Computed values

Crystal & Symmetry & System & Functional & Remark & Result \\
\hline
P15S2 & P2_1/c, No. 14 & - & r2SCAN+rVV10 & - & mass per unit volume 2.43 g/cm³; energy above the convex hull of competing phases 32 meV per atom; crystal binding energy relative to isolated atoms 3.50 eV/atom \\
Y2OS2 & Pnma & - & r2SCAN & - & shear modulus G 37 GPa; modulus of elasticity in tension 98 GPa \\
Bi2O5 & C2/c, No. 15 & - & HSE06 & - & calculated band-gap energy 0.40 eV \\
LuGe2 & Cmcm, No. 63 & (111)-oriented surface, another cut of the same face & r2SCAN & - & surface energy 1.11 J m⁻² \\
Re4Ta3Ti & R-3m, No. 166 & (01-15)-oriented surface & r2SCAN & - & surface energy 3.59 J m⁻² \\
K2SiAs2 & Ibam, No. 72 & - & DD-r2SCANH with spin-orbit coupling & - & DD-r2SCANH minimum direct gap minus fundamental gap 0.33 eV \\
MgGa3Sb8O16N & P2 & - & QSGW with the vertex & - & quasiparticle band gap from QSGW including vertex corrections 2.74 eV; vertex-corrected QSGW direct band gap 2.74 eV \\
Ru15Sr8Sb16 & P-4m2, No. 115 & - & SCAN & - & E_form -0.52 eV/atom \\
Li2HfI6 & R-3 & - & HSE06+D3 & - & calculated band-gap energy 2.87 eV \\
Mn8Zn7Mg20O35 & R-3, No. 148 & - & r2SCAN & - & E_form -2.44 eV/atom \\
ZrCa2Te4 & Pbam, No. 55 & - & r2SCAN+rVV10 & - & mass per unit volume 5.02 g/cm³; crystal binding energy relative to isolated atoms 4.37 eV/atom \\
NbBi4Y7Ca4S8 & P3m1, No. 156 & - & r2SCAN & the magnetic order is undecided & largest atomic magnetic moment 1.65 μB; saturation magnetic polarisation J_s 0.05 T; absolute value of the spin polarization at E_F 8 %; energy of the lowest non-ferromagnetic order relative to the ferromagnetic state -7 meV per magnetic atom \\
ordered In0.5Ga0.5N & I-42d, No. 122 & hydrogen interstitial defect & r2SCAN & - & ΔV on adding one H atom 7.6 Å³; change in total magnetization of the cell upon insertion of one H atom 0.00 μB \\
Nd3WO9B & P6_3, No. 173 & (11-20)-oriented surface & r2SCAN & 4f levels left out & electron affinity E_ea calculated with a semilocal XC functional 1.59 eV; VBM depth below vacuum (semi-local functional) 5.40 eV \\
Cs12HfSiTe2F16 & P-3m1 & - & r2SCAN+rVV10 & - & mass per unit volume 4.82 g/cm³; energy above the convex hull of competing phases 19 meV per atom; crystal binding energy relative to isolated atoms 4.25 eV/atom \\
Be26PdS27 & F-43m & - & r2SCAN & - & E_form -1.15 eV/atom \\